First-principles data

Compound, Symmetry, Functional, Remark, Volume [Å³/atom]
intermetallic Cu2InSn, Cmmm, PET-OMat-S (machine-learned potential), doubtful: it relaxed to a cell whose proportions differ from the given one's by over 8%, 18.3